| Formula | Theory | Remark | Valence band offset of the film with respect to the substrate [eV] | Conduction band offset of the film with respect to the substrate [eV] |
|---|---|---|---|---|
| AlGaAs₂(001) [P4̄m2] [zincblende (100)]/CdSnP₂(100) [I4̄2d] interface, coincidence cell 4 | r2SCAN+rVV10 with dielectric-dependent hybrid r2SCAN band edges | not checked against measurements | 0.05 | 0.62 |